Computed values

Calculations on full-Heusler Co2CrAl(110) surface with RPBE yield an Ead of N using RPBE of -1.28 eV.
With RPBE, we obtain for LaRhIn5 (space group P4/mmm, #123) an Ead of N using RPBE of -0.33 eV.
Calculations on BaAg5(10-10) surface (space group P6/mmm, #191) with RPBE (remark: relaxed again to a volume 9% larger than its try's) yield an Ead of N using RPBE of 0.95 eV.
With RPBE, we obtain for Li2IrSi3(10-10) surface (space group P63/mmc, #194) an Ead of N using RPBE of -0.70 eV.
With RPBE, we obtain for AlB2-type HfB2(10-11) surface (slab: large) an Ead of N using RPBE of -1.38 eV.
With RPBE, we obtain for CoCu3Ga6 (space group P3m1, #156) (remark: relaxed again to a volume 8% larger than its try's) an Ead of N using RPBE of 0.85 eV.
Calculations on the (101) surface of LuCoGa (space group Pnma) with RPBE yield an Ead of N using RPBE of -0.92 eV.
Calculations on Ti3B4(001) surface (space group Immm, #71) with RPBE yield an Ead of N using RPBE of -2.63 eV.
Calculations on Sc6SiS5 (space group C2/m) with RPBE yield an Ead of N using RPBE of -0.43 eV.
Calculations on Mn2Al5(0001) surface (space group P63/mmc, #194) with RPBE yield an Ead of N using RPBE of -0.90 eV.
With RPBE, we obtain for ZrB(010) surface (space group Cmcm, #63) an Ead of N using RPBE of -2.47 eV.
With RPBE, we obtain for CeMnSi(001) surface (space group P4/nmm, #129) an Ead of N using RPBE of -1.16 eV.
Calculations on Ni2ZnSb(110) surface (space group Fm-3m, #225) with RPBE yield an Ead of N using RPBE of 1.18 eV.
Calculations on Co4Be3Ge (space group P4/mmm, #123) with RPBE yield an Ead of N using RPBE of -1.13 eV.
With RPBE, we obtain for HfTi4N4 (space group I4/m, #87) (remark: −3.04 eV on another face) an Ead of N using RPBE of -2.49 eV.
With RPBE, we obtain for the (11-20) surface of MnCo5Al4 (space group R-3m) (slab: large) an Ead of N using RPBE of -0.75 eV, an Ead of O using RPBE of -0.74 eV and a RPBE adsorption energy of N relative to that of O of -0.01 eV.
Calculations on CaAg(010) surface (space group Cmcm, #63) with RPBE yield an Ead of N using RPBE of 0.20 eV.
Calculations on the (021) surface of Hf2ZrO (space group Cc) with RPBE yield an Ead of N using RPBE of -3.04 eV.
With RPBE, we obtain for Y3GeN2(10-10) surface (space group P63/mmc, #194) an Ead of N using RPBE of -0.67 eV.
With RPBE, we obtain for Ti4VGe3(0001) surface (space group P-31m, #162) an Ead of N using RPBE of -2.41 eV.
With RPBE, we obtain for the (111) surface of Gd3Hg5 (space group Cmcm) an Ead of N using RPBE of -1.87 eV.
With RPBE, we obtain for Y4GeSe3(100) surface (space group I4/mmm, #139) an Ead of N using RPBE of -0.05 eV.
Calculations on Y2NiGaGe5(113) surface (space group Amm2, #38) with RPBE yield an Ead of N using RPBE of -0.32 eV.
Calculations on SrEu2Zn(010) surface (space group Cmcm, #63) with RPBE (remark: relaxed again to a volume 10% larger than its try's) yield an Ead of N using RPBE of -1.50 eV.
With RPBE, we obtain for Y4AlSe3(100) surface (space group Pm-3m, #221) an Ead of N using RPBE of -0.68 eV.
With RPBE, we obtain for NaSc3Te4(100) surface (space group I4/mmm, #139) an Ead of N using RPBE of 0.05 eV.
With RPBE, we obtain for the (0001) surface of hexagonal MnNiGa (space group P63/mmc) an Ead of N using RPBE of -0.21 eV.
Calculations on Zr2Al3C4(0001) surface (space group P63/mmc, #194) with RPBE yield an Ead of N using RPBE of -0.48 eV.
With RPBE, we obtain for YbIrSb(210) surface (space group Pnma, #62) an Ead of N using RPBE of 0.04 eV.
Calculations on CsCl-type RuGa(110) surface with RPBE yield an Ead of N using RPBE of -0.06 eV.
Calculations on ordered Ta2.5Nb2.5Mo (space group C2/m, #12) with RPBE yield an Ead of N using RPBE of -2.52 eV.
Calculations on CuNbTe2(10-1) surface (space group P21/m, #11) with RPBE yield an Ead of N using RPBE of 0.77 eV.